- perovskite potassium tantalate, (001)-plane biaxial strain: -3.6%: CHGNet 0.3.0 (machine-learned potential) strain energy 51.51 meV/atom, direction-averaged in-plane stress σ_ip (positive for tension) -19.11 GPa
- zincblende zinc telluride, under uniaxial strain of +2% in the [111] direction: PET-MAD-S 1.6 (machine-learned potential) strain energy 2.904 meV/atom, uniaxial stress (tension positive) 1.574 GPa
- InGaN2 [P-4m2], +2.4% [001] uniaxial strain, lateral dimensions fixed: GFN1-xTB (tight binding) strain energy 3.093 meV/atom, uniaxial stress (tension positive) 2.756 GPa
- zincblende aluminum arsenide, (110) in-plane biaxial strain of +1.5%, no out-of-plane cell relaxation: PBEsol strain energy 5.368 meV/atom, direction-averaged in-plane stress σ_ip (positive for tension) 2.465 GPa
- NaCl-type strontium sulfide, +3.6% [111] uniaxial strain, lateral dimensions fixed: LDA strain energy 8.541 meV/atom, uniaxial stress (tension positive) 3.306 GPa
- Al3PAs2 [P3m1], (10-10)-plane biaxial strain: -1%: PET-OMat-S+D3(BJ) (machine-learned potential) strain energy 2.070 meV/atom, direction-averaged in-plane stress σ_ip (positive for tension) -1.527 GPa
- indium monotelluride-II, (111) in-plane biaxial strain of -3%, no out-of-plane cell relaxation: PBEsol (remark: doubtful) strain energy 18.59 meV/atom
- hcp Li [P63/mmc], -3% uniaxial strain along [0001]: PBE (remark: doubtful: the k-mesh, or the interpolation on it, may be too coarse) strain energy 2.437 meV/atom, uniaxial stress (tension positive) -0.791 GPa
- CsO [Immm], +1.2% biaxial strain in the (001) plane: r2SCAN strain energy 0.899 meV/atom, direction-averaged in-plane stress σ_ip (positive for tension) 0.593 GPa
- ceria (CeO2), (001)-plane biaxial strain: +0.75%: SevenNet-l3i5 (machine-learned potential) strain energy 1.677 meV/atom, direction-averaged in-plane stress σ_ip (positive for tension) 2.611 GPa
- NaPF6 [Fm-3m], +3% biaxial strain in the (001) plane: CHGNet 0.3.0 (machine-learned potential) strain energy 3.940 meV/atom, direction-averaged in-plane stress σ_ip (positive for tension) 1.272 GPa
- InGaP2 [P3m1], under uniaxial strain of +1.2% in the [0001] direction: PW91 strain energy 1.322 meV/atom, uniaxial stress (tension positive) 1.586 GPa